Computed values

Crystal	Symmetry	Case	Theory	Remark	Result
Y4Ag	I4/mmm	(101) surface, 3.5 Å film	r2SCAN	-	calculated band gap 0.00 eV
Bi₃ScS₆	P2₁/m	-	PET-OMAD-S+D3(BJ) (machine-learned potential)	-	lowest ω_opt(Γ) (< 0 if imaginary) 17.34 cm^-1
Sn3GeS3Se5	P3m1	Nb substituting for Sn (site 2 of 3), 1 in 12	HSE06	-	calculated largest gap near E_F 0.603 eV; calculated ε(lowest unoccupied) − ε(highest occupied) 0.000 eV
ordered Mg₀.₂₅Zn₀.₇₅O	-	(100)-oriented slab, ca. 11 Å thick, outermost zinc exchanged for cadmium	HSE06	-	calculated band gap 1.58 eV
IrMg₂Si₂ (100)	P4/mbm	12.4 Å thick	r²SCAN+SOC	-	mean density of states in a window of roughly ±0.2 eV centred on E_F 0.396 states/eV per atom
CuRh2Se4	I41/amd	Pt substituting for Rh, 1 in 8	r2SCAN	-	mean density of states in a window of roughly ±0.4 eV centred on E_F 0.419 states/eV per atom
ordered W₀.₅Mo₀.₅S₀.₅Se₁.₅	-	2D form	HISS	doubtful	ionization energy 6.12 eV
Cs2NaFeH6	P-3m1	-	optPBE-vdW	-	net magnetization 0.10 μB/atom
ZnCu₆Pd	P6̄m2	manganese incorporated on the palladium sublattice, 1 out of 6	PBEsol	-	substitution energy 0.84 eV
ordered Cs₁.₅Rb₀.₅CaH₄	Amm2	-	PBEsol	-	electron effective mass 0.70 m0
ordered Ba₀.₅Sr₃.₅PdAu₃	Fmm2	-	r2SCAN	-	volume 29.5 Å³ per atom
Ge₅Si (010)	P2₁/m	slab thickness 6.0 Å, H-passivated	PBEsol	-	E_surf with the bulk solid and H₂ molecules as reference states 0.293 J/m^2